Calculated properties

Calculations on SrGa6Al2 (P4/mmm) with r2SCAN+rVV10 yield a total magnetic moment per atom of 0.00 μ_B/atom.